r2SCAN meta-GGA gives Ag3AlCa (space group P6_3/mmc) a colour CIELAB (L*) of 87, a colour CIELAB (a*) of 0.00, a colour CIELAB (b*) of 6 and a colour CIELAB (C*) of 6.
r2SCAN meta-GGA gives Ge2La2Pt (space group C2/m) a colour CIELAB (L*) of 73, a colour CIELAB (a*) of 0.00, a colour CIELAB (b*) of 5 and a colour CIELAB (C*) of 5.
r2SCAN meta-GGA predicts that Nb12PtZn3 (space group Pmmm) has a colour CIELAB (L*) of 83, a colour CIELAB (a*) of 1, a colour CIELAB (b*) of 0.00 and a colour CIELAB (C*) of 1.
r2SCAN meta-GGA gives Cu2YZr (space group P4/mmm) a colour CIELAB (L*) of 74, a colour CIELAB (a*) of 0.00, a colour CIELAB (b*) of 6 and a colour CIELAB (C*) of 6.